First-principles data

Task: estimate the DFT (PBEsol) result for Fe<sub>5</sub>Pt<sub>6</sub>Mn (Cmmm).
Answer: density of states within about 0.4 eV of the Fermi level 0.828 states/eV per atom, spin polarisation near the Fermi level -18.61 % and largest spin moment on one atom 3.405 μB

Task: estimate the DFT (PBEsol) result for UPdSb<sub>2</sub> (P4/nmm) (remark: not the ground state; without LO-TO splitting).
Answer: top optical phonon 180 cm⁻¹

Task: estimate the r²SCAN+SOC result for Heusler TiCo<sub>2</sub>Al (Fm-3m).
Answer: net moment 0.25 μB per atom
In experiments on it, the saturation moment per atom is 0.177 μB (L2_1).

Task: estimate the DFT (PBEsol) result for Co<sub>3</sub>NP (Cmcm).
Answer: density 7.894 g/cm³, mean distance to the nearest neighbour 1.961 Å, lattice constant a 2.802 Å, lattice constant b 9.833 Å, lattice constant c 6.773 Å and mean distance from the Co site to its 2 nearest neighbours 1.922 Å

Q: What does HSE12 give for Sr2CoNbO6 (Fm-3m)?
A: The calculated smallest direct gap is 4.301 eV.

Task: estimate the WC result for Y<sub>4</sub>SnWS<sub>2</sub> (P2/m).
Answer: density of states within about 0.2 eV of the Fermi level 0.657 states/eV per atom

Task: estimate the SCAN result for RbIBr2 (R-3m) (on the lattice of KIBr2).
Answer: calculated smallest direct gap 2.411 eV

Q: What does HSE06 hybrid DFT give for Rb<sub>2</sub>MoWCl<sub>12</sub> (R-3m) ((0001) in-plane biaxial strain of +3%)?
A: The largest spin moment on one atom is 0.892 μB.

Q: What does r2SCAN meta-GGA give for sodium metagallate (R-3m)?
A: The mean electron mass is 0.30 electron masses.

Q: What does r2SCAN meta-GGA give for Ti<sub>5</sub>MoFe<sub>6</sub> (Immm) (+2.4% strain applied along the [100] axis) (remark: doubtful)?
A: The net moment is 0.19 μB per atom.

Task: estimate the DFT (PBEsol) result for TaAu (P4/mmm).
Answer: volume 17.0 Å³ per atom

Q: What does HSE06 hybrid DFT give for C<sub>3</sub>Si (Pmma) ((001) in-plane biaxial strain of +1.5%)?
A: The calculated smallest direct gap is 1.702 eV, the energy relative to the unstrained cell is 7.050 meV/atom and the mean in-plane stress, positive in tension is 9.426 GPa.

Q: What does r2SCAN meta-GGA give for KTlZn<sub>2</sub>P<sub>2</sub> (P-3m1)?
A: The mean electron mass is 0.36 electron masses.

Q: What does OFR2 give for Ag7Al (Fmmm)?
A: The volume is 16.5 Å³ per atom.

Q: What does HSE06 hybrid DFT give for La4SnTeSe2 (I4/mmm)?
A: The density of states within about 0.2 eV of the Fermi level is 0.326 states/eV per atom.

Task: estimate the rev-vdW-DF2 result for Zr3W3C5 (Cm) (-2% biaxial strain in the (001) plane).
Answer: calculated band gap 0.00 eV

Task: estimate the MS-PBEl result for SnSb<sub>3</sub> (Pmm2) (remark: doubtful: it relaxed to a cell whose proportions differ from the given one's by over 8%).
Answer: density of states within about 0.2 eV of the Fermi level 0.496 states/eV per atom, mean Fermi velocity 7.212 10⁵ m/s and energy relative to the R-3m structure 8.54 meV/atom

Task: estimate the r2SCAN meta-GGA result for Sn<sub>5</sub>S<sub>2</sub>SeTe<sub>2</sub> (I4mm).
Answer: reflectance at 589 nm 56.64 %, refractive index at 589 nm 4.111, extinction coefficient at 589 nm 3.435, refractive index at 193 nm 1.134 and extinction coefficient at 193 nm 1.969

Task: estimate the r2SCAN meta-GGA result for In<sub>5</sub>GaP<sub>6</sub> (P3m1) ((0001) in-plane biaxial strain of +1%).
Answer: energy relative to the unstrained cell 2.112 meV/atom and mean in-plane stress, positive in tension 1.424 GPa

Q: What does DFT (PBEsol) give for KAc2OsSe6 (Fm-3m)?
A: The volume is 26.8 Å³ per atom.

Q: What does DFT (PBEsol) give for VZrCN (R3m)?
A: The volume is 10.4 Å³ per atom.

Task: estimate the r²SCAN+rVV10 result for tin ditelluride (P6<sub>3</sub>mc) ((0001) in-plane biaxial strain of -1%).
Answer: density of states within about 0.2 eV of the Fermi level 0.370 states/eV per atom, energy relative to the unstrained cell 1.400 meV/atom and mean in-plane stress, positive in tension -0.639 GPa

Task: estimate the DFT (PBEsol) result for Au<sub>3</sub>Ni<sub>4</sub>In<sub>2</sub> (C2/m) ((001) in-plane biaxial strain of +1%).
Answer: volume 14.7 Å³ per atom

Task: estimate the OFR2 result for Y<sub>3</sub>C (R-3m).
Answer: volume 25.1 Å³ per atom